First-principles data

AgGeSiP3 (Cm, no. 8) was studied in HSE06 hybrid DFT, where its V/N equals 20.1 Å3/atom.